Simulation summary

When Sn substituting for Al in Rh3CuAl2 in P4/mmm (1 in 8) is calculated with AM05 (remark: doubtful: it includes the strain energy of another functional's geometry), the substitution energy E_sub is 1.46 eV. We ran GGA-PBEsol on Hg substituting for Al in Mg3ZnAl3 in P63/m (1 in 12) and found that its substitution energy E_sub is -0.30 eV. When Al substituting for Zn in YInZnS3 in Cmcm (1 in 6) is calculated with PET-MAD-S 1.6 (machine-learned potential), the substitution energy E_sub is -0.38 eV. We ran HSE on an Y_{Zr} center in ordered Hf0.5Zr0.5CuSn2 in No. 99 (1 in 4) and found that its substitution energy E_sub is -0.45 eV.